With optB86b-vdW, we obtain for a bilayer of WSiGeN4 (N-Ge-N-W-N-Si-N from the bottom) on WSi2N4 midway between AbBcBbA BaAcAaB and AbBcBbA CbBaBbC stacking (sites lettered from the bottom, anions in capitals, strained to a common lattice) (remark: not checked against measurements) an energy relative to the AbBcBbA BaAcAaB stacking of 30.74 meV per unit cell, an interlayer separation measured between the facing planes of atoms of 3.027 angstrom and a potential step (top vacuum minus bottom vacuum) of 547.1 mV.
With HSE06-D3(BJ) on r2SCAN+rVV10 geometries, we obtain for a bilayer of MoSiGeN4 (N-Si-N-Mo-N-Ge-N from the bottom) on MoSi2N4 midway between AbBcBbA BaAcAaB and AbBcBbA CbBaBbC stacking (sites lettered from the bottom, anions in capitals, strained to a common lattice) (remark: not checked against measurements; sensitive to the layer spacing, which this method didn't relax) an energy relative to the AbBcBbA BaAcAaB stacking of 51.71 meV per unit cell.